{"compound": "BiCa2Mg2P2SbSr2", "space_group": "Cm", "method": "PBEsol+D3", "remark": "doubtful: it includes the strain energy of another functional's geometry", "formation energy referenced to the Cmc21 phases of SrCaMgPSb and SrCaMgPBi [meV/atom]": 0.968}